* MgAg2Al (Fm-3m): rev-vdW-DF2 density of states within about 0.2 eV of the Fermi energy 0.211 states/eV per atom, average Fermi velocity 13.26 10⁵ m/s
* double perovskite barium iron molybdate, W-for-Mo substitution, 1 in 4: PBE ΔE_sub -0.73 eV
* LiH2N (C2), Cd-for-Li substitution (4-fold site), 1 in 8: optB88-vdW calculated largest energy gap near the Fermi level 2.420 eV, calculated occupied-unoccupied gap 0.000 eV
* Pd3In(111) surface (Pm-3m), 9.1 Å film: WC (remark: doubtful: it includes the strain energy of another functional's geometry) E_surf 1.31 J/m^2